Calculated properties

GeSi7 (Amm2), Bi substituting for Ge, 1 in 4 / PBE / lattice constant a: 3.920 Å / unit cell dimension b: 7.837 Å / unit cell dimension c: 11.07 Å / average distance from the impurity site to the 4 nearest atoms: 2.657 Å / relative change in volume per atom: 1.767 %
c-Si(110) surface, H-terminated 5.8 Å slab / PBEsol / slab thickness between the outermost non-H nuclei: 3.811 Å / smallest separation between two non-hydrogen atoms: 2.343 Å
ordered Mg0.4Zn0.6O (Imm2, no. 44), N_O (next to 3 Mg and 1 Zn), dopant: N, 20% / r2SCAN / calculated HOMO-LUMO gap: 0.000 eV
ordered In0.5Ga0.5S (P6_3mc, no. 186), ultrathin sheet, 3-layer / PBE+D3 (remark: doubtful) / EA: 5.10 eV
TiNbRu4Al2 (R-3m, no. 166), Mo_Nb, 1 of 4 replaced / PBE (remark: doubtful: it includes the strain energy of another functional's geometry) / substitution energy E_sub: 0.70 eV
ordered CdSe0.8Te0.2(100) surface (I-4m2, no. 119), 6.7-Å-thick slab / revPBE / EA: 3.90 eV
PbSnO2(11-20) surface (R3m, no. 160), 5.7-Å-thick slab / LDA / EA: 3.74 eV
SnTiSe4, sheet / HSE06 / workfunction: 5.84 eV
TiSi2 (C2/c), Ge substituting for Si (12-fold site), 1 in 20 / LDA / density of states within about 0.4 eV of the Fermi energy: 0.289 states/eV per atom
Al2CS (R3m, no. 160), P_C, 1 of 16 replaced / PBE (remark: doubtful) / total spin magnetic moment of the cell: 0.196 Bohr magnetons / maximum site-projected spin moment: 0.002 Bohr magnetons
PtNiGeSi (P4mm, no. 99) / LDA / density of states within about 0.2 eV of the Fermi energy: 0.272 states/eV per atom / mean Fermi velocity ⟨vF⟩: 6.061 10⁵ m/s
HfTaC2 (R-3m), neutral H interstitial, 28-atom cell / r2SCAN / density of states within about 0.4 eV of the Fermi energy: 0.249 states/eV per atom